Calculated properties

Q: What does rev-vdW-DF2 give for Sr$_{\mathrm{i}}^{0}$ in SrPbTeO$_6$ (P312) (relative to the pure elements, supercell of 27 atoms) (remark: doubtful: it includes the strain energy of another functional's geometry)?
A: The formation energy is -3.17 eV.

Q: What does r2SCAN meta-GGA give for Cu$_{\mathrm{Ni}}^{0}$ in LaNiCu$_2$ (R3m) (relative to the pure elements, supercell of 32 atoms)?
A: The formation energy is 0.14 eV.

Task: estimate the SevenNet-l3i5 (machine-learned potential) result for V$_{\mathrm{F}}^{0}$ (next to 1 Al) in H$_2$PbAlO$_2$F$_3$ (P$\bar{1}$) (relative to the pure elements, supercell of 36 atoms).
Answer: formation energy 5.16 eV

Q: What does PET-OMat-S (machine-learned potential) give for a neutral N vacancy in Sc3ZnN (Imma) (30-atom cell, from the pure elements)?
A: The formation energy is 4.50 eV.

Task: estimate the HSE06 hybrid DFT result for V$_{\mathrm{O}}^{0}$ (5-fold site) in CaZnO$_2$ (Pnma) (relative to the pure elements, supercell of 32 atoms) (remark: doubtful: it includes the strain energy of another functional's geometry).
Answer: formation energy 4.33 eV

Task: estimate the r²SCAN+D3(BJ) result for V$_{\mathrm{Pd}}^{0}$ (next to 12 Pd) in Pd$_5$Si (Cmcm) (Si-rich limit, 36-atom supercell).
Answer: formation energy 0.91 eV

Q: What does r2SCAN meta-GGA give for Ru$_{\mathrm{Hf}}^{0}$ (14-fold site) in Hf$_6$RuIn$_2$ (P$\bar{6}$2m) (relative to the pure elements, supercell of 27 atoms)?
A: The formation energy is 0.52 eV.

Task: estimate the DFT (PBEsol) result for a neutral Li interstitial in Sr2CoNbO6 (Fm-3m) (40-atom cell, from the pure elements) (remark: doubtful).
Answer: formation energy 0.82 eV

Task: estimate the MACE-MPA-0 (machine-learned potential) result for a neutral Se vacancy (site 2 of 4) in Mo3VSe8 (Pmm2) (24-atom cell, from the pure elements) (remark: doubtful: it includes the strain energy of another functional's geometry).
Answer: formation energy 2.08 eV

Q: What does PET-OMAD-S (machine-learned potential) give for V$_{\mathrm{Ag}}^{0}$ (next to 12 Ag) in Ag$_4$Cu$_3$ (R$\bar{3}$m) (Cu-rich limit, 28-atom supercell)?
A: The formation energy is 0.90 eV.

Task: estimate the DFT (PBEsol) result for a neutral Pt vacancy (4-fold site) in Ca2RhPt3Ga4 (P-4m2) (30-atom cell, from the pure elements).
Answer: formation energy 2.07 eV

Task: estimate the r2SCAN meta-GGA result for V$_{\mathrm{Pt}}^{0}$ (site 2 of 2) in Ta$_5$RhPt$_4$ (P4/mmm) (relative to the pure elements, supercell of 40 atoms).
Answer: formation energy 3.68 eV

Q: What does HSE06 hybrid DFT give for V$_{\mathrm{In}}^{0}$ (site 1 of 2) in CdIn$_2$SeTe$_3$ (P1) (relative to the pure elements, supercell of 35 atoms) (remark: doubtful: it includes the strain energy of another functional's geometry)?
A: The formation energy is 3.60 eV.

Task: estimate the DFT (PBEsol) result for In$_{\mathrm{Ni}}^{0}$ in NiAgIn$_4$ (P4/mmm) (relative to the pure elements, supercell of 24 atoms) (remark: doubtful: the cell, or its vacuum, may be too small for this result).
Answer: formation energy 1.08 eV

Q: What does PET-OMat-S (machine-learned potential) give for V$_{\mathrm{Mn}}^{0}$ in potassium manganese chloride (P$\bar{1}$) (relative to the pure elements, supercell of 30 atoms)?
A: The formation energy is 2.79 eV.

Q: What does PET-OMat-S (machine-learned potential) give for V$_{\mathrm{Ge}}^{0}$ (next to 2 Ni, 4 Pt and 2 Ru) in RuPt$_4$NiGe$_4$ (Amm2) (relative to the pure elements, supercell of 30 atoms)?
A: The formation energy is 2.11 eV.